DFT results

CsNaPH (P3m1), (11-20) surface, 10.2 Å slab by HSE06 => calculated Eg 1.51 eV
Sc2BiSbO8 (Cmmm), (010) surface, 3.5 Å slab by PBEsol => electron affinity χ 5.44 eV
Y6CoCu5 (Immm), (001) surface, 7.2 Å slab by HSE06 => work function 3.19 eV
Ba2Sr3In5Sn (P-6m2), neutral Sn-on-In antisite (10-fold site), pure-element reservoirs, 33-atom supercell by N12 (remark: doubtful: it includes the strain energy of another functional's geometry) => formation enthalpy -0.39 eV
BaMgAg (I4/mmm), neutral Ag vacancy, pure-element reservoirs, 30-atom supercell by SevenNet-l3i5 (machine-learned potential) => formation enthalpy 0.68 eV
Al2O3 (Pm), N substituting for O (site 8 of 9), 1 in 18 by r2SCAN => calculated largest gap near EF 2.799 eV, calculated HOMO-LUMO gap 2.038 eV; vs experimental value: undoped Al2O3 (phase not stated): band gap = 8.8 eV (direct)
Cd2Zn2Se3Te (Pm), As on the Se site (site 5 of 6), 1 of 12 replaced by HSE06 => calculated HOMO-LUMO gap 0.000 eV
VO (P4/nmm), (100) surface, 9.8 Å film by r²SCAN+D3(BJ) => work function 3.15 eV
Mg2CuAs2O8 (P-1), (001) surface, 18.6 Å slab by r2SCAN => maximum local spin moment 0.700 μ_B
In2S3 (indium sulfide) (Fddd), neutral In vacancy (site 2 of 2), 40-atom host supercell, S-rich regime by PET-OMat-S+D3(BJ) (machine-learned potential) => formation enthalpy 3.07 eV
Sr2AgCu3Sb4 (P-4m2), neutral Cu vacancy (5-fold site), 30 atoms/cell by optB88-vdW => density of states within about 0.4 eV of the Fermi energy 0.359 states/eV per atom
Y5W2S12 (C2/m) by PBEsol (remark: doubtful: a missing or small moment may come from starting with too little spin, or none) => density of states within about 0.4 eV of the Fermi energy 0.264 states/eV per atom
KNOF2 (Pnma), (100) surface, 13.8 Å slab by HSE06 => IP 7.95 eV
HgZnC4N4Se4 (P1), neutral N vacancy, pure-element reservoirs, 28-atom supercell by PBEsol (remark: doubtful: it relaxed to a cell whose proportions differ from the given one's by over 8%) => formation enthalpy 3.09 eV
BaSrCaRuO6 (F-43m) by r²SCAN+D3(BJ) (remark: not the ground state) => calculated Eg 0.00 eV
Li4HfTi3Rh4Pb4 (P-43m) by PBEsol => formation energy -0.45 eV/atom
3R-gallium selenide, Ru on the Ga site (site 2 of 2), 1 of 14 replaced by PBEsol => calculated HOMO-LUMO gap 0.000 eV
InPb2I5 (Fmmm), neutral Pb vacancy (site 2 of 2), pure-element reservoirs, 32-atom supercell by MS0 (remark: doubtful: it includes the strain energy of another functional's geometry) => formation enthalpy 2.44 eV
Ga5Al2P4As3 (R3m), Ge on the Al site (next to 1 As and 3 P), 1 of 6 replaced by LDA => calculated largest gap near EF 0.643 eV, calculated HOMO-LUMO gap 0.000 eV
Sn2OFBr (Cmme) by PBEsol => calculated minimum direct band gap 1.662 eV
ZrNi2Ge3 (I4/mmm), As substituting for Ge (5-fold site), 1 in 12 by PET-OMAD-S (machine-learned potential) => substitution energy -0.24 eV
K3Na2I5 (Immm), (010) surface, 10.3 Å film by r2SCAN => surface energy γ 0.10 J/m2
Al6Ge5 (R-3c) by MS0 => calculated largest gap near EF 0.750 eV, calculated HOMO-LUMO gap 0.750 eV
K2Po (potassium polonide) (Fm-3m) by r²SCAN+D4 => me* 0.27 m_e
InAlS2 (Ima2), (010) surface, 18.0 Å slab by LDA (remark: doubtful: it includes the strain energy of another functional's geometry) => surface energy γ 0.48 J/m2
Ca2PF (Pmmn), (100) surface, 9.6 Å slab by r2SCAN => surface energy γ 1.31 J/m2
Sr2ZnSb2 (Ibam) by AM05 (remark: doubtful: the gap is so narrow that the bands may be crossed or inverted) => calculated Eg 0.09 eV
Sc2HfZn6 (P6/mmm), (10-10) surface, 19.3 Å film by MS-PBEl (remark: doubtful: it includes the strain energy of another functional's geometry) => surface energy γ 1.56 J/m2
Hf5Se4 (I4/m), I on the Se site, 1 of 12 replaced by PET-OMat-S (machine-learned potential) => substitution energy 1.85 eV
Mg14MnGa (P-6m2), neutral Mn-on-Mg antisite (next to 2 Ga and 10 Mg), 48-atom cell, from the pure elements by MACE-MPA-0 (machine-learned potential) => formation enthalpy 0.64 eV
LuCo3B2 (P6/mmm), neutral Co vacancy, 36 atoms/cell by r2SCAN => density of states within about 0.4 eV of the Fermi energy 0.509 states/eV per atom
Pb3Sn2S3Se2 (I4mm) by HSE06 => calculated Eg 0.45 eV